Calculated properties

tetragonal Ra3Np2N6 (I4/mmm) by DFT-r2SCAN -> formation energy -1.0 eV/atom
Am2TiO3 (Immm) by r²SCAN+U -> formation energy -2.8 eV/atom
trigonal Ca2CuAu6 (P-3m1) by DFT-r2SCAN -> formation energy -0.5 eV/atom
rhombohedral SrSn2 (R-3m) by DFT-r2SCAN -> formation energy -0.6 eV/atom
HfNbMo6 (Amm2) by DFT-r2SCAN -> formation energy -0.1 eV/atom
monoclinic (NH4)2PaF7 (P21/c) by r²SCAN+rVV10 -> formation energy -2.1 eV/atom
RbVSe2 (Fddd) by r²SCAN+rVV10 -> formation energy -1.1 eV/atom
trigonal Ba3Sc2TaO9 (P-3m1) by DFT-r2SCAN -> formation energy -3.4 eV/atom
monoclinic HfZr5N4 (C2/m) by DFT-r2SCAN -> formation energy -1.6 eV/atom
C9H13ClNO2P (P-1) by r²SCAN+rVV10 -> formation energy -0.3 eV/atom
CaNi2SiP (P4/nmm) by DFT-r2SCAN -> formation energy -0.8 eV/atom
orthorhombic YBiGeO5 (Pbca) by DFT-r2SCAN -> formation energy -2.4 eV/atom
FeRhO4 (P21/c) by r²SCAN+U -> formation energy -1.2 eV/atom
monoclinic SrYAuSe3 (C2/m) by r²SCAN+rVV10 -> formation energy -1.7 eV/atom
orthorhombic CuSnSbS4 (Imma) by DFT-r2SCAN -> formation energy -0.3 eV/atom
trigonal KGdAu2Sb2 (P-3m1) by r²SCAN+rVV10 -> formation energy -0.8 eV/atom